DFT results

crystal; space group; theory; largest atom-resolved magnetic moment [Bohr magnetons]; magnetic polarization J [T]; energy by which FM order is favored over the best competing order [meV per magnetic atom]
FeMoO4Br; Imm2; r²SCAN+U; 3.86; 0.00; -14